First-principles data

With r²SCAN+rVV10, we obtain for tetraisopropoxohafnium adsorbed on a full inhibitor layer of butanethiol (bound by BuSH → C4H9S* + ½ H2; 6.1 per nm²) on W (110), bare (surface cell area 1.48 nm²) (remark: not checked against measurements) an energy of molecular adsorption, with negative values meaning bound of -0.72 eV.

Calculations on HfCl4 adsorbed on a full inhibitor layer of (dimethylamino)dimethyl(3,3,3-trifluoropropyl)silane (bound by SiMe2(C2H4CF3)(NMe2) + H* → SiC5H10F3* + C2H7N; 2.1 per nm²) on amorphous SiO2 with 4.1 OH per nm² (1.45 nm² cell) with r²SCAN+rVV10 (remark: not checked against measurements; one patch of a glass that a learned potential made; the slab has a lower form) yield an energy of molecular adsorption, with negative values meaning bound of -0.69 eV.

With optB88-vdW//r²SCAN+rVV10, we obtain for triisobutylaluminium adsorbed on amorphous Si3N4 with surface densities of 4.3 NH2 and 4.3 NH per nm² (surface cell area 2.33 nm²) (remark: not checked against measurements; one patch of a glass that a learned potential made; the slab has a lower form) an energy of molecular adsorption, with negative values meaning bound of -2.12 eV.

With HSE06-D3(BJ)//r²SCAN+rVV10, we obtain for HfCl4 adsorbed on a full inhibitor layer of bis(dimethylamino)dimethylsilane (bound by SiMe2(NMe2)2 + H* → SiC4H12N* + C2H7N; 2.0 per nm²) on amorphous MoO3 with 4.1 OH/nm² (model of the native oxide on Mo) (surface cell area 1.46 nm²) (remark: not checked against measurements; one patch of a glass that a learned potential made) an energy of molecular adsorption, with negative values meaning bound of -0.92 eV.